{"formula": "Y₂TiN₂", "sg": "#164", "xc": "r2SCAN meta-GGA", "ΔHf [eV per atom]": -1.39}